Calculated properties

compound; space group; case; functional; result
VRh; Cmmm; +1.5% biaxial strain in the (100) plane; DFT-HSE06; "density of states within about 0.2 eV of the Fermi energy 0.218 states/eV per atom; average Fermi velocity 4.414 10⁵ m/s; elastic strain energy 8.608 meV atom⁻¹; avg. in-plane stress (+ = tension) 6.907 GPa"
BTaO₄; F4̄3m; -; LDA+U; lowest optical-branch frequency at the BZ center (negative for an imaginary mode) 57.04 cm-1
Ag₂MgBa₃; P4/mmm; -; DFT-HSE06; density of states within about 0.4 eV of the Fermi energy 0.825 states/eV per atom
NiAuTe₂; R3̄m; lattice fixed to that of AgNiTe₂; DFT-r2SCAN; "mean nearest-neighbour (NN) spacing 2.719 angstrom; avg. NN distance at the Au site (6 neighbors) 2.976 angstrom"